Computed values

Within GGA-PBEsol, a single Ru adatom on the Cu(111) surface whose outermost layer is one-quarter Pb (remark: the same calculation in r2SCAN+rVV10 missed its lab check on metal adatoms; the adatom is metastable, as it's lower once it enters or rearranges the surface; functionals disagree on its spin; the added element's arrangement is assumed) is found to have an E_b of the adatom relative to the free atom (negative = bound) of -4.991 eV.
The reaction GeCl2(g) + H* → GeHCl2* (insertion in a surface bond) at a surface Ge atom on H-covered Ge(110) (1.36 nm² cell) was studied in transition-state theory on rev-vdW-DF2//r2SCAN+rVV10 (remark: not checked against measurements), where its lg(r/s⁻¹) per free surface site, gas → TS, 1 Torr, 300 °C equals -4.9, its lg(r/s⁻¹) per free surface site, gas → TS, 1 Torr, 400 °C equals -4.0, its lg(r/s⁻¹) per free surface site, gas → TS, 1 Torr, 500 °C equals -3.2, its common logarithm of the rate constant in s⁻¹ for the adsorbed reactant to cross the barrier at 300 °C equals 1.9, its common logarithm of the rate constant in s⁻¹ for the adsorbed reactant to cross the barrier at 400 °C equals 3.5 and its common logarithm of the rate constant in s⁻¹ for the adsorbed reactant to cross the barrier at 500 °C equals 4.6.
Within r2SCAN on r2SCAN+rVV10 geometries, a C atom (in C14H16Ru; bonded to 3 H and C; one of 2 alike) of reacted Ru(EtCp)2 (split into C14H16Ru (on Ru) and 2 × H (on Ru)) on clean Ru(0001) (adsorbate coverage of 0.99 per nm²) (remark: other products may be lower; the hole is probably overscreened in this small cell; a charge-transfer final state, so the main line may lie higher) is found to have a Q_Bader of C (final state, incl. core-hole charge) of -1.08 e and an adsorbate Bader electron gain in the core-hole state (overstates charge transfer) of 0.56.
Within rev-vdW-DF2//r2SCAN+rVV10, the reaction Ru(dmbd)(CO)3 → Ru(dmbd)(CO)2* + CO* (Ru(dmbd)(CO)3 = tricarbonyl(2,3-dimethylbutadiene)ruthenium) on clean W(110) (simulation cell cross-section 1.13 nm²) (remark: not checked against measurements) is found to have a reaction energy to the adsorbed products, relative to the separated reactants of -4.82 eV.
Within HSE06 at r2SCAN's lattice, a B-for-C substitution adjacent to a Cl-for-C substitution (BC–ClC) in 4H-CSi (4H polytype, charge +2, Cs symmetry, local vibrational mode: the only one, mainly a stretch of Si-B) (remark: may lie within the host's longitudinal optical band) is found to have a harmonic wavenumber ν̃ of 994 cm⁻¹.
Interstitial Au (Au_i) in low quartz (O2Si) was studied in HSE06 hybrid DFT (remark: a lower state may be missing; spin-orbit coupling matters here, and is left out; less sure for a partly filled d or f shell; the host's gap may be too narrow; this method missed its lab check), where its (-1/+1) thermodynamic transition level above the valence band edge equals 5.07 eV and its (-1/+1) thermodynamic transition level below the conduction band edge equals 2.75 eV.
Within ωB97M-V//ωB97X-D3(BJ), the OH⁻ + MoO fragmentation channel in DEA to gaseous MoO(OH) (remark: not checked against measurements) is found to have a thermochemical threshold E_th(0 K) of 3.25 eV.
A Ga atom (bonded to 4 O; 2.87 Å from the defect) at interstitial H (charge -1; as H on metal; nearest metals In at 1.8 Å, Ga at 2.7 Å, Zn at 2.9 Å, Ga at 2.9 Å and In at 2.9 Å) in a-InGaZnO4 (cooling rate 3 K/ps) was studied in LAK on r2SCAN geometries (remark: such values missed their lab check; a learned potential made the glass; usually not the lowest form at this charge; includes a lasting rearrangement of the glass), where its NQCC C_Q for Ga-71 equals 10.8 MHz.
the elementary step cyclo[CCH(O)CH2CH2CCHCH2CH]* → cyclo[CCH(O)CH2CH2CCHCHCH]* + H* on the Rh(211) surface was studied in rev-vdW-DF2 (remark: this method missed its lab check), where its activation energy (E_a) relative to the adsorbed reactant state equals 0.48 eV.
A Zn atom (bonded to 4 O at 1.89 to 2.08 Å) in amorphous indium gallium zinc oxide with an atomic ratio of In:Ga:Zn = 1:3:2 (quenched structure 2, no defects) was studied in r2SCAN with semicore states (remark: such values missed their lab check; a learned potential made the glass), where its ⁶⁷Zn quadrupole coupling constant (C_Q) equals 16.4 MHz.
Within r2SCAN+rVV10, initially unpassivated iridium (111) surface with hydrogen adsorbed to an areal density of 23.6 atoms/nm² (0.76 nm^2 surface supercell) (remark: from a provisional projection) is found to have an ICOHP(H-Ir), mean for added H bonded to 1 Ir of -3.62 eV and a mean hydrogen–iridium bond order (ICOBI) for added hydrogen bound to 1 Ir of 0.60.
the gas-phase dissociative ionization e⁻ + Ta(OEt)4 → Ta(OEt)3 + OEt⁺ (rearranged) + 2 e⁻ was studied in B2GP-PLYP-D3(BJ)//ωB97X-D3(BJ) (remark: not checked against measurements), where its thermochemical threshold E_th(0 K) equals 10.12 eV.